DFT results

- C2NOZr4 [P2/m]: BEEF-vdW (remark: doubtful: it includes the strain energy of another functional's geometry) E − E(Cmmm ordering) -21.29 meV atom⁻¹
- ordered GaSb0.5As0.5 [Pmn21]: DFT (LDA) (remark: doubtful: it includes the strain energy of another functional's geometry) E − E(Cmmm ordering) 12.80 meV atom⁻¹
- GaTaO4 [Immm]: DFT-HSE06 E − E(Cmmm ordering) 31.76 meV atom⁻¹
- ordered PbS0.25Se0.25Te0.5 [P2/m]: GFN1-xTB (tight binding) E − E(Cmmm ordering) -99.72 meV atom⁻¹
- ordered Mg0.25Cd0.75O [Cmmm], ordered, space group P2/m: r²SCAN+D4 E − E(Cmmm ordering) 0.000 meV atom⁻¹
- Zn2PtO4 [Imma], Imma order with 62% unlike pairs: SevenNet-0 (machine-learned potential) E − E(Cmmm ordering) 262.3 meV atom⁻¹
- lithium magnesium iodide Li2MgI4 [P-1]: DFT-PBEsol E − E(Cmmm ordering) 28.31 meV atom⁻¹
- intermetallic TaMo6Cr [C2/m], ordered, space group C2/m: r²SCAN+rVV10 (remark: doubtful: it includes the strain energy of another functional's geometry) E − E(Cmmm ordering) -10.70 meV atom⁻¹